{"compound": "Mn2CoAlC", "space_group": "P4/mmm", "system": "(100) surface", "method": "r²SCAN", "surface energy γ [J/m²]": 1.58}
{"compound": "Cr3Mn2", "space_group": "#139", "system": "(101) slab", "method": "r2SCAN+rVV10", "surface energy γ [J/m²]": 2.20}
{"compound": "Cs7SbSe12Sn7", "space_group": "#146", "system": "(02-21) slab", "method": "r2SCAN+rVV10", "surface energy γ [J/m²]": 0.21}
{"compound": "MnFeF5", "space_group": "C2/c", "system": "(001) surface", "method": "r2SCAN+U", "surface energy γ [J/m²]": 0.49}
{"compound": "CrMoO3", "space_group": "P-3", "system": "(01-12) surface", "method": "r2SCAN+U", "surface energy γ [J/m²]": 1.54}
{"compound": "As3Sc4", "space_group": "#62", "system": "(103) slab", "method": "r2SCAN+rVV10", "surface energy γ [J/m²]": 1.35}
{"compound": "Hf2Ni9Zr", "space_group": "#164", "system": "(01-11) slab, non-spin-polarized", "method": "GGA-PBEsol", "surface energy γ [J/m²]": 2.43}
{"compound": "Ag2CsF2N2O6Rb", "space_group": "#187", "system": "(11-21) slab", "method": "r²SCAN", "surface energy γ [J/m²]": 0.21}